When gaseous ZnEt2(NCMe) (name: (acetonitrile)diethylzinc) is calculated with PBE0-D3(BJ)//ωB97X-D3(BJ) (remark: not checked against measurements), the VIE is 7.58 eV and the adiabatic ionization energy (AIE) is 6.82 eV.
When gaseous AlMe2(OSiMe3) (name: dimethyl(trimethylsiloxo)aluminium) is calculated with r2SCAN-D4//ωB97X-D3(BJ) (remark: not checked against measurements), the VIE is 8.79 eV and the adiabatic ionization energy (AIE) is 8.63 eV.
When gaseous RuOBr4 (name: tetrabromooxoruthenium) is calculated with CCSD(T)//ωB97X-D3(BJ) (remark: not checked against measurements), the VIE is 9.56 eV, the first adiabatic ionization energy (cation relaxes to a rearranged structure) is 9.50 eV, the electron affinity (vertical) is 3.55 eV, the adiabatic electron affinity (EA_a) is 4.25 eV and the anion VDE is 4.45 eV.
When gaseous SiH2(NMe2) (name: (dimethylamido)dihydridosilicon) is calculated with ωB97M-V//ωB97X-D3(BJ) (remark: not checked against measurements), the VIE is 7.00 eV, the adiabatic ionization energy (AIE) is 6.20 eV, the electron affinity (vertical) is 0.40 eV, the adiabatic electron affinity (EA_a) is 1.17 eV and the anion VDE is 1.96 eV.